Er2MgSe4 spinel, at 300 kelvin; r²SCAN+rVV10; median free path (heat carriers) 110 nm; median speed (heat carriers) 1.8 km/s; median lifetime (heat carriers) 43 ps
Ba2SrSc2O6 [#139], free holes; r²SCAN + spin-orbit coupling; Seebeck coefficient at 600 K (doping 1e+18 per cm³) 640 μV/K; Seebeck coefficient at 600 K (doping 1e+19 per cm³) 442 μV/K; Seebeck coefficient at 600 K (doping 1e+20 per cm³) 247 μV/K; Seebeck coefficient at 600 K (doping 1e+21 per cm³) 98 μV/K
ZnCoTeO6 [#163], at 600 kelvin; r²SCAN+U; cubic forces at classical thermal displacements percent of harmonic 19; four phonon percent of heat carrying phonons scattering 13; tunnelling percent of conductivity 15
CrMoO3 [R-3], at 300 K; r²SCAN+U; frequency below which heat is carried (50%) 79 cm-1; frequency below which heat is carried (90%) 165 cm-1
Ag3AsS4 [P-43n]; HSE06; electronic permittivity 6.47; refractive index 2.54; birefringence 0.000; reflectance below the gap 0.190; electronic polarisability 26.7 Å³ per formula unit
In4SbAs3 [#215], at 600 kelvin; r²SCAN+rVV10; frequency below which heat is carried (50%) 30 cm-1; frequency below which heat is carried (90%) 82 cm-1
B1 yttrium nitride; r²SCAN; static permittivity 79.0
MgBe2S3 [#9], free holes; r²SCAN + spin-orbit coupling; Seebeck coefficient at 900 K (doping 1e+18 per cm³) 761 μV/K; Seebeck coefficient at 900 K (doping 1e+19 per cm³) 563 μV/K; Seebeck coefficient at 900 K (doping 1e+20 per cm³) 367 μV/K; Seebeck coefficient at 900 K (doping 1e+21 per cm³) 182 μV/K
Sr2ZnBiSb [#36], at 600 kelvin; r²SCAN+rVV10; lattice thermal conductivity within one 100 nm grain (a) 0.71 W/(m K); lattice thermal conductivity within one 100 nm grain (b) 0.44 W/(m K); lattice thermal conductivity within one 100 nm grain (c) 0.49 W/(m K)
ZrRu4Al3 [#123]; r²SCAN; resistivity rise at 300 K 0.37 % per K; resistivity at 77 K 2.0 μΩ cm; resistivity of 8nm wire along best of three axes at 300 K 20 μΩ cm; current weighted mean free path at 300 K 6.8 nm; Drude lifetime at 300 K 13 fs; electronic thermal conductivity by Wiedemann Franz at 300 K 49 W/(m K)
TlYSe2 [#166]; r²SCAN+rVV10; isochoric specific heat at 298 K 0.215 J/(g K)
Tm6ReO12 [R-3]; r²SCAN and HSE06; electronic permittivity 4.17; ionic permittivity 15.5; refractive index 2.04; birefringence 0.059; reflectance below the gap 0.117; electronic polarisability 29.8 Å³ per formula unit
SrZnPF [P4/nmm], holes; r²SCAN + spin-orbit coupling (remark: The undoped crystal's own electrons and holes change the coefficient by 10 μV/K or more up to 10¹⁸ per cm³ at 900 K, and the second set's often at heavier doping and lower temperature too. Those values hang on the gap, and on giving electrons and holes the same relaxation time. r2SCAN usually makes a gap too narrow. HSE06 gives these bands a gap of 1.69 eV); Seebeck coefficient at 900 K (doping 1e+18 per cm³) 702 μV/K; Seebeck coefficient at 900 K (doping 1e+19 per cm³) 522 μV/K; Seebeck coefficient at 900 K (doping 1e+20 per cm³) 323 μV/K; Seebeck coefficient at 900 K (doping 1e+21 per cm³) 125 μV/K
Zr5Ga3O [#193]; r²SCAN; resistivity at 300 K (a) 180 μΩ cm; resistivity at 300 K (c) 94 μΩ cm
KBiTe2 [#166]; r²SCAN+rVV10 (remark: without LO-TO splitting); top optical phonon 133 cm⁻¹
SrMg2WN4 [#31]; r²SCAN; highest phonon frequency 935 cm-1; highest longitudinal phonon frequency at gamma 935 cm-1; mean phonon frequency 382 cm-1; Debye temperature of the mean phonon frequency 733 K; widest phonon gap 142 cm-1; zero point energy 71.0 meV/atom
CdGa2SnAs4 [#121]; r²SCAN + spin-orbit coupling (remark: The undoped crystal's own electrons and holes change the coefficient by 10 μV/K or more up to 10¹⁹ per cm³ at 600 K and up to 10¹⁹ at 900 K, and the second set's often at heavier doping and lower temperature too. Those values, of which some even have their sign reversed, hang on the gap, and on giving electrons and holes the same relaxation time. r2SCAN usually makes a gap too narrow. HSE06 gives these bands a gap of 0.57 eV); undoped conductivity over relaxation time (a, 300 K) 0.017 ×10¹⁸ per Ω m s; undoped conductivity over relaxation time (a, 600 K) 0.31 ×10¹⁸ per Ω m s; undoped conductivity over relaxation time (a, 900 K) 0.97 ×10¹⁸ per Ω m s; undoped conductivity over relaxation time (c, 300 K) 0.013 ×10¹⁸ per Ω m s; undoped conductivity over relaxation time (c, 600 K) 0.24 ×10¹⁸ per Ω m s; undoped conductivity over relaxation time (c, 900 K) 0.78 ×10¹⁸ per Ω m s
DyBi2O4Cl [P4/mmm], holes; r²SCAN + spin-orbit coupling; highest power factor over relaxation time (with a coefficient of at least 100 microvolt per K, 300 K) 11 ×10¹⁰ W/(m K² s)
MnSe2I12 [#12]; r²SCAN+U+rVV10 (remark: has imaginary modes; without LO-TO splitting); top optical phonon 190 cm⁻¹
ScCoAl5 [#123]; r²SCAN; mean on site force constant (Sc) 162 N/m; mean on site force constant (Co) 194 N/m; mean on site force constant (Al) 127 N/m
SiAsTe3 [#148], electron transport; HSE06 + spin-orbit coupling; Seebeck coefficient at 300 K (doping 1e+18 per cm³) -285 μV/K; Seebeck coefficient at 300 K (doping 1e+19 per cm³) -158 μV/K; Seebeck coefficient at 300 K (doping 1e+20 per cm³) -98 μV/K; Seebeck coefficient at 300 K (doping 1e+21 per cm³) -36 μV/K
Cs2NaMnF6 [#12]; r²SCAN+U; isochoric specific heat at 298 K 0.487 J/(g K)
bismuth diselenide (BiSe2) [#12], free holes; HSE06 + spin-orbit coupling; Seebeck coefficient at 900 K (doping 1e+18 per cm³) -25 μV/K; Seebeck coefficient at 900 K (doping 1e+19 per cm³) 311 μV/K; Seebeck coefficient at 900 K (doping 1e+20 per cm³) 301 μV/K; Seebeck coefficient at 900 K (doping 1e+21 per cm³) 128 μV/K
BaP3 [C2/m], at 300 K; r²SCAN; cubic forces at classical thermal displacements percent of harmonic 18; four phonon percent of heat carrying phonons scattering 8; tunnelling percent of conductivity 2